DFT results

| Formula | System | Functional | Remark | Initial-state ΔBE(In 1s) vs. the In mean in the defect-free film [eV] | Initial-state indium 1s core-electron binding energy minus that of the same atom without the defect [eV] |
|---|---|---|---|---|---|
| amorphous InGaZnO4 of low density (5.53 g/cm³) | In atom (bonded to 4 O; to 5 O without the defect; 2.06 Å from the defect) at an O vacancy (charge 0; the missing O was bonded to 1 In, 1 Ga and 1 Zn; nearest metals Ga at 1.5 Å, Zn at 1.7 Å, In at 2.1 Å, Ga at 2.8 Å and Ga at 3.3 Å) | r²SCAN | not checked against measurements; a learned potential made the glass; with the core hole its sign may differ | 0.67 | 0.43 |